Simulation summary

compound & space group & system & theory & remark & activation energy of diffusion with equilibrium vacancies, Mo-rich [eV] & activation energy of diffusion with equilibrium vacancies, C-rich [eV] \\
\hline
Mo2C (dimolybdenum carbide) & Pbcn, no. 60 & tungsten diffusion by exchange with a vacancy, substituting for Mo, with an Mo vacancy partner, cell setting a < c < b, rich conditions bounded by the elemental phases or by spontaneous vacancy formation, other compounds neglected & optB86b-vdW on r2SCAN geometries & the same calculation in r2SCAN missed its lab check; diffusion in real samples may be far faster & 5.43 & 5.15 \\